SiCl₂CH₃(a) → SiClCH₃(a) + Cl(a) on Ti₅Si₃(0001)-Si/Ti was studied in RPBE//rev-vdW-DF2 (remark: the program warned about an electronic state; no saddle was found on the path), where its forward barrier on the proposed reaction coordinate, measured from the adsorbed reactant equals 0.48 eV.
the reaction Al(CH3CH(CH2)CH3)3* → Al(CH3CH(CH2)CH3)2* + CH3CH(CH2)CH3* on Al/Sc-terminated Al3Sc(111) precovered with 15.3 Al per nm² (slab cell with a surface area of 2.03 nm²) was studied in optB88-vdW//rev-vdW-DF2 (remark: the same calculation in rev-vdW-DF2 missed its lab check on clean surfaces' barriers; the surface itself rearranges; an adsorbed state may be short-lived; the layer rearranges into a higher form than its reference, and a lower one may exist; no saddle, as the path falls straight to the products; the top lies below the separated reactants or products), where its forward barrier on the proposed reaction coordinate, measured from the adsorbed reactant equals -0.15 eV.
the Al(N(CH₃)₂)2(EtCp)* → Al(N(CH₃)₂)2* + (EtCp)* step on Al-terminated NiAl(100) was studied in optB88-vdW//rev-vdW-DF2 (remark: the same calculation in rev-vdW-DF2 missed its lab check; an adsorbate's ring lies on the surface, and has nearly left its metal; the barrier may be far too high, as the path may not begin at the reactant's lowest pose; an earlier saddle may be higher; no saddle was found on the path), where its forward barrier on the proposed reaction coordinate, measured from the adsorbed reactant equals 0.56 eV.
Within rev-vdW-DF2, the dissociation of adsorbed N₂O into adsorbed N₂ and O on Mo(110) with 1.7 preadsorbed ethylbenzene molecules per nm² (1.75 nm² cell, PhEt: ethylbenzene) (remark: this method missed its lab check on clean surfaces' barriers; it may split as it lands; the layer rearranges into a higher form than its reference, and a lower one may exist; the search may have missed a lower arrangement of the layer; no saddle was found on the path) is found to have a forward barrier on the proposed reaction coordinate, measured from the adsorbed reactant of 0.11 eV.
Within RPBE//rev-vdW-DF2, AlH₃I* → AlH₂I* + H* on Al/Cu-terminated θ-CuAl₂(101) (remark: no saddle was found on the path) is found to have a forward barrier on the proposed reaction coordinate, measured from the adsorbed reactant of 0.12 eV.
Within rev-vdW-DF2, the adsorbed-state conversion of Hf(NH)F into Hf(HF)N on (100)-oriented HfN with hafnium/nitrogen surface termination (remark: this method missed its lab check; probably too high; no saddle, and the path may rise further; a reactant or product has no intact minimum) is found to have a forward barrier on the proposed reaction coordinate, measured from the adsorbed reactant of 3.03 eV.
Within r²SCAN+rVV10//rev-vdW-DF2, the decomposition of adsorbed SiH₂I₂ to adsorbed SiH₂I and adsorbed I on silicon-terminated C54 TiSi₂(111) with 10.3 preadsorbed chlorine atoms per square nanometer (slab cell with a surface area of 1.36 nm²) (remark: the same calculation in rev-vdW-DF2 missed its lab check on clean surfaces' barriers; the surface itself rearranges; the layer rearranges into a lower form than its reference; the layer has a lower arrangement that the search missed; the barrier may be too high, as the path starts above the reactants' lowest state; counts from the reactant's rearranged layer; the top may be too high, as its layer is in a higher form than the reactant's; may include a further rebuilding of the surface; no saddle was found on the path) is found to have a forward barrier on the proposed reaction coordinate, measured from the adsorbed reactant of 2.57 eV.
Within RPBE//rev-vdW-DF2, the reaction Co(cyclo[C(CHCH3)CHCHCHCH])(EtCp)* → Co(EtCp)* + cyclo[C(CHCH3)CHCHCHCH]* on Al/Co-terminated CoAl(110) (remark: may include the slab's own magnetism; no saddle, as the path falls straight to the products; the top lies below the separated reactants or products) is found to have a forward barrier on the proposed reaction coordinate, measured from the adsorbed reactant of -0.40 eV.